Crystal; Space group; Case; Method; Remark; Result
adsorbate-free Mo(110); -; "Si atom (in C8H21N2Si; bonded to H and 2 N, and to 4 Mo of the surface) of reacted SiH2(NHtBu)2 (split into C8H21N2Si (on Mo) and H (on Mo)), areal coverage of 0.65 per square nanometer"; RPBE ΔSCF on r²SCAN+rVV10 geometries; "not checked against measurements; other products may be lower"; core-level Si 2p3/2 binding-energy shift (relative to Si bonded to 2 H and 2 N in gaseous SiH2(NHtBu)2, after adding the adsorbate-free surface's work function) -1.51 eV
wurtzite BeO; P63mc, hexagonal; K_i, lowest-energy structure on the migration pathway; PBEsol; not checked against measurements; "lowest principal elastic dipole moment at charge +1 and EF = Ev (positive sign: defect expands the lattice) 30.3 eV; elastic dipole P_mid (intermediate eigenvalue, positive for outward expansion of the crystal), charge +1, EF = VBM 33.1 eV; P1 in the +1 charge state for EF = Ev (elastic dipole principal values ordered P1 ≥ P2 ≥ P3, positive for dilatation of the crystal) 39.5 eV"
amorphous In-Ga-O with In:Ga = 1:5; -; "O atom (bonded to 1 In and 2 Ga; 3.90 Å from the defect) at an O vacancy holding one H (charge +1; as H on metal; the missing O was bonded to 3 Ga; nearest metals Ga at 1.5 Å, Ga at 1.9 Å, Ga at 3.4 Å, Ga at 3.6 Å and Ga at 3.6 Å)"; r2SCAN; "not checked against measurements; a learned potential made the glass; includes a lasting rearrangement of the glass; without the cell's charged background, about 0.2 eV higher per unit of positive charge; with the core hole its sign may differ"; "initial-state O 1s binding energy relative to the average for oxygen in the defect-free film 0.18 eV; initial-state ΔBE(O 1s) vs. the same atom without the defect -0.03 eV"
gas-phase dissociation MgCp2(OH2) → MgCp(OH2) + Cp; -; -; ωB97M-V//ωB97X-D3(BJ); not checked against measurements; bond dissociation energy (BDE) at 0 K 3.51 eV
Ni(tmeda)Cl2* + AlH(CH3)2* -> Ni(tmeda)Cl* + AlH(CH3)2Cl* on the Al-terminated (100) surface of NiAl; -; tmeda: tetramethylethylenediamine; harmonic transition-state theory on RPBE//rev-vdW-DF2; "a bond is so stretched that an adsorbate may be little more than its pieces; the barrier may be far too high, as the path may not begin at the reactant's lowest pose; only an estimate, as no saddle converged"; 300 °C reverse rate constant per site at unit coverages, log10(k/s⁻¹) 7.2
low quartz SiO2(10-10) with 7.6 vicinal silanols per square nanometre; -; etch step (*O)3Si(OH) + HF(g) + NH3(g) → (*O)2SiF(OH) + *OH + NH3(g) (HF breaking the Si-O back bond, with NH3 as the proton's relay), 1.31 nm² surface cell; HSE06-D3(BJ)//r²SCAN+rVV10 with a ωB97M-V cluster correction; "r2SCAN+rVV10 missed its lab check on barriers; a higher saddle may lie on the way; a proton is already shared or passed in the adsorbed state"; reaction barrier measured from the adsorbed initial state 1.87 eV
cubic Sc2O3; Ia-3; F on O's site, net spin 1 μB at charge 0 and 0 μB at charge -1; r²SCAN + one-dimensional multiphonon theory with HSE06 coupling; "one charge would lose its carrier to a band; such values missed their lab check badly, and real capture can be far faster"; direct multiphonon-emission cross section for conduction-band electron capture at 300 K, q = 0 4.6e-20 cm²
clean Si(111)(2×2), adatom–rest-atom model; -; "C atom (in C5H7O2; bonded to H and 2 C) of reacted acetylacetone (enol) (split into C5H7O2 (on Si) and H (on Si)), areal coverage of 0.65 per square nanometer"; r²SCAN ΔSCF on r²SCAN+rVV10 geometries; "the real surface's full reconstruction is left out; other products may be lower; less sure, as electrons probably drifted into a level that the hole pulls down"; C 1s core-level binding energy (CLBE, from the surface's pre-adsorption vacuum level, aligned to one measured peak) 289.73 eV
amorphous oxide with a metal composition of In:Ga:Zn = 2:1:3; -; "O atom (neighbours Zn at 1.91 Å (which has 4 O), Ga at 1.91 Å (4 O), Zn at 1.96 Å (4 O), In at 2.26 Å (6 O); 2.78 Å from the defect) at an O vacancy (charge 0; the missing O was bonded to 2 In and 1 Zn; nearest metals In at 2.0 Å, Zn at 2.3 Å, In at 2.6 Å, Zn at 2.6 Å and In at 3.0 Å), broadening width 1 eV, energies corrected to reproduce the experimental peak in ZnO"; r²SCAN with a full core hole; "such values missed their lab check; a learned potential made the glass; it may ionize in a larger cell"; "O K-edge onset energy (σ = 0.25 Mb) 532.30 eV; centroid energy of the O K-edge absorption spectrum between 528 and 548 eV 538.84 eV; O K-edge XAS peak position (1st of 3 peaks) 534.6 eV; hν at the 2nd of 3 O K-edge absorption maxima 537.4 eV; energy of the 3rd of 3 peaks in the O K-edge XAS spectrum 545.4 eV"
amorphous In-Ga-O with In:Ga = 2:1; -; "O atom (bonded to 2 In and 2 Ga; 2.78 Å from the defect) at interstitial H (charge +1; as a hydroxyl; nearest metals In at 2.5 Å, Ga at 2.6 Å, In at 2.6 Å, Ga at 2.8 Å and In at 2.8 Å)"; r2SCAN; "such values missed their lab check; a learned potential made the glass"; "¹⁷O quadrupolar coupling constant C_Q 3.18 MHz; asymmetry parameter η of the electric field gradient tensor 0.58"
the aqueous cleavage of the In-As bond of In(OH)2(H2O)-AsH2 (a cluster model of InAs) by acid hydrolysis with H3O⁺; -; 4 further explicit waters, etchant at 1 mol/L, hydrolysis; ωB97M-V/SMD//B3LYP-D4; "this method missed its lab check; includes the metal's uptake of water; the metal may hold too few waters"; "Eel(reactant complex) − Eel(separated reactants) -125.5 kJ mol⁻¹; electronic energy of the first transition state relative to the separated reactants (3 H transfers) -9.9 kJ/mol; electronic energy of the intermediate relative to the separated reactants (with the bond whole and no new group other than water on the metal) -73.9 kJ/mol; electronic energy of the indium–arsenic bond cleavage transition state (TS2) referenced to the infinitely separated reactants -50.3 kJ mol⁻¹; electronic energy of the post-reactive complex measured from the reactants at infinite separation -66.9 kJ mol⁻¹"
yttrium-substituted HfO2 in the ferroelectric o-phase (Pca21) with a cation doping level of 6.25%, a compensating vacancy concentration of 1.56% of O sites and sequential dopant filling of adjacent (001) cation layers; -; stress-free Hf30Y2O63 supercell, uniform polarization switching through the Pbcm phase, oxygen passing through the cation planes; r2SCAN; "the same calculation in r2SCAN+rVV10 missed its lab check; real films switch at far lower fields"; "Ec,int from the path's maximum slope, forward direction 17.5 MV/cm; homogeneous-switching coercive field from the path's steepest slope, backward 17.5 MV/cm"
RuTi; Pm-3m; dissolved Zn, rich limits set by the pure elements or spontaneous vacancies, ignoring other compounds; optB86b-vdW on r²SCAN geometries; "the same calculation in r2SCAN missed its lab check; may not be converged with the cell's size; this route is in doubt"; "equilibrium activation energy for diffusion by the Ti vacancy mechanism, relative to its most stable site (Ru-rich limit) 4.88 eV; equilibrium Ea for Ti-vacancy-assisted diffusion from the ground-state site, Ti-rich 7.38 eV"
Ti/Ir(111) (single adatom, 1.5% biaxial tensile strain); -; -; PBEsol; not checked against measurements; lowest hopping diffusion barrier 0.449 eV
hafnon (HfSiO4); -; nearest-neighbor P_Si–Ti_Hf pair, charge -1, spin 1, about Cs symmetry, nucleus: Si with 4 O at 1.60 to 1.63 Å, 3.51 Å from the atom with the most spin; PBEsol on HSE06 geometries; -; net spin within the atom's Voronoi cell 0.008 electrons
Al vacancy near the heterointerface of Al0.25Ga0.75N grown pseudomorphically on GaN(0001); -; GaN (000-1) N-face against Al0.25Ga0.75N, interface 2, 6.1 Å into Al0.25Ga0.75N, site bonded to 4 N; HSE06; "one site in one model; this method missed its lab check"; "effective correlation energy U for defect charge q = -1 0.39 eV; effective correlation energy U for defect charge q = -2 0.31 eV"
amorphous oxide with a metal composition of In:Ga:Zn = 1:4:1; -; "O atom (bonded to 1 In and 3 Ga; 2.81 Å from the defect) at interstitial H (charge -1; as H on metal; nearest metals Ga at 1.6 Å, Ga at 2.1 Å, In at 3.1 Å, Ga at 3.3 Å and Ga at 3.4 Å)"; r2SCAN; "not checked against measurements; a learned potential made the glass; usually not the lowest form at this charge; includes a lasting rearrangement of the glass; without the cell's charged background, about 0.2 eV higher per unit of positive charge; with the core hole its sign may differ"; "initial-state O 1s binding energy relative to the average for oxygen in the defect-free film 0.11 eV; initial-state ΔBE(O 1s) vs. the same atom without the defect -0.12 eV"
amorphous Ga-Zn oxide (Ga:Zn = 1:2); -; "Ga atom (bonded to 4 O; 3.93 Å from the defect) at an O vacancy (charge +2; the missing O was bonded to 1 Ga and 2 Zn; nearest metals Zn at 2.0 Å, Ga at 2.0 Å, Zn at 2.2 Å, Ga at 3.2 Å and Zn at 3.2 Å)"; r2SCAN; "such values missed their lab check; a learned potential made the glass; includes a lasting rearrangement of the glass; the sign means little, as η is near 1"; "NQCC C_Q for Ga-71 9.5 MHz; asymmetry parameter η of the electric field gradient tensor 0.92"
rhombohedral Bi2Se3; -; Rh_Bi, Δμi = 0 for all elements, relative to the elemental phases; r²SCAN+rVV10 with HSE06 band edges; not checked against measurements; "formation energy ΔEf with the Fermi level at the center of the bandgap 0.75 eV; ground-state defect charge for EF − EV = Eg/2 0.00 e"
the reaction SiH2Cl2* → SiHCl2* + H* on Si-terminated CoSi2(111) precovered with 9.0 Cl per nm²; -; 1.12 nm² cell; optB88-vdW//rev-vdW-DF2; "the same calculation in rev-vdW-DF2 missed its lab check on clean surfaces' barriers; the surface itself rearranges; the layer rearranges into a higher form than its reference, and a lower one may exist; may include a further rebuilding of the surface; a lower path may have been missed"; "intrinsic activation energy of the surface step, from the adsorbed reactant 2.01 eV; reverse activation energy relative to the separately adsorbed products 0.90 eV; energy of the activated complex relative to the reactant in the gas phase 1.63 eV"
the first transition state in the aqueous cleavage of the Si-Ge bond of Si(OH)3-GeH3 (a cluster model of SiGe) by water (helped by NH3); -; "3 further explicit waters, etchant at 1 mol/L, associative path; at this point: Si-O forms"; B3LYP-D4/C-PCM; -; "interatomic distance r(Si-Ge) for the bond to the departing group 2.382 Å; magnitude of the imaginary vibrational frequency 104 cm^-1; forming Si–O bond distance 2.222 Å; forming bond–leaving group bond angle 81 °"
cubic AlSc; Pm-3m, cubic; Ca_Sc, chemical potentials bounded by the elemental phases or spontaneous vacancy formation, competing compounds not considered; RPBE on r²SCAN geometries; not checked against measurements; "solution energy of Ca under Sc-rich conditions, relative to bulk Ca 0.85 eV; solution energy of Ca under Al-rich conditions, relative to bulk Ca -0.01 eV"
freestanding HfO2 membrane with (101) faces and 6 cation layers, derived from the polar oIII polymorph (Pca2_1); -; polarization along c, 1 OH⁻ adsorbed on the positive surface and 1 H⁺ on the negative surface per 36 Å² cell; r²SCAN+rVV10; "not checked against measurements; the bare film is only metastable"; formation energy per pair of surface charges from the clean film and H2O (negative when energetically favoured) -3.593 eV
Si on Ga's site with added H near the interface of Al2SiO5 on GaN(0001); -; d = 3.5 Å into GaN, interface 1: Ga-polar GaN(0001)/Al2SiO5; HSE06; "one site in one model; the passivant doesn't stay bonded at the defect; this method missed its lab check"; isotropic H-1 hyperfine coupling constant of the atom with the largest spin density, charge state +1 1159.5 MHz
bare wurtzite ZnO(10-10); -; "Ge atom (in GeH3; bonded to 3 H, and to O of the surface) of reacted GeH4 (split into GeH3 (on O) and H (on Zn)), coverage 0.75 per nm²"; r²SCAN ΔSCF on r²SCAN+rVV10 geometries; "its lab check passed, but had no case like this; a 3p hole stands in for the 3d one; other products may be lower"; Ge 3d5/2 core-level binding energy (CLBE, from the surface's pre-adsorption vacuum level, aligned to one measured peak) 36.51 eV
cassiterite (SnO2); -; substitutional vanadium on the tin site, total magnetic moment 1 μB for q = 0 and 2 μB for q = -1; DD-r²SCAN; -; "ε(0/-1) − Ev 3.00 eV; Ec − ε(0/-1) 0.99 eV"
interstitial O at the Σ7 (321)[-111] symmetric tilt grain boundary in bcc W; -; boundary decorated with one O atom per 0.38 nm², elongated along its normal at 0 K with the cross-section held fixed, bicrystal cell of 60 sites, smallest width 5.5 Å, interboundary distance 13 Å, strain computed from the undecorated bicrystal's length; r2SCAN; not fully relaxed; "largest void radius at 18% strain (measured to the nearest nucleus) 3.2 Å; largest lateral slip between neighbouring atoms at 18% strain 2.0 Å"
bare Co(0001) substrate; -; ordered monolayer of the carboxylic acid C12H25NO2 (R-COOH → RCOO* + ½ H2, R = 11-aminoundecyl), 1-molecule cell, 4.76 molecules/nm²; rev-vdW-DF2; this kind of calculation missed its lab check; monolayer thickness (top atom of the uncoated surface to top atom of the molecules, excluding H) 15.2 Å
N-terminated rock-salt TaN(111) / MnP-type NiSi(010) junction; -; stack order bottom → top, 10:3 coincidence-lattice match, strained by at most 1.7%, twist angle 7° between consecutive crystals' close-packed rows; r2SCAN; "an idealized interface; a layer is distorted or partly rebuilt"; "net QTAIM charge per unit area of the lower TaN -4.1 e/nm²; Bader net charge per unit area, upper NiSi 4.1 e/nm²"
w-AlN; -; nearest-neighbor O_N–Zr_Al pair, charge -1, spin 1/2, about Cs symmetry, nucleus: Al with 4 N at 1.87 to 1.89 Å, 2.95 Å from the atom with the most spin, mean of 2 alike; r²SCAN on HSE06 geometries; the isotropic part lacks core polarization; "²⁷Al isotropic hyperfine coupling constant 6.09 MHz; axial part b of the aluminum-27 hyperfine interaction (A∥ = A_iso + 2b) 0.91 MHz"
(2×1)-reconstructed Ge(100) surface with each dimer atom capped by one H; -; "F atom (bonded to Ge of the surface; 0.7 Å above the adsorbate-free surface's top heavy atom) of reacted ClF3 (split into ClF (on H) and 2 × F (on Ge)), areal coverage of 0.78 per square nanometer"; PBEsol ΔSCF on r²SCAN+rVV10 geometries; other products may be lower; F 1s core-level binding energy (CLBE, from the surface's pre-adsorption vacuum level, aligned to one measured peak) 689.07 eV
cubic HfC; Fm-3m, cubic; Ga impurity, chemical potentials bounded by the elemental phases or spontaneous vacancy formation, competing compounds not considered; RPBE on r²SCAN geometries; the same calculation in r2SCAN missed its lab check; "equilibrium activation energy for diffusion by the C vacancy mechanism, relative to its most stable site (Hf-rich limit) 2.96 eV; equilibrium Ea for C-vacancy-assisted diffusion from the ground-state site, C-rich 4.21 eV"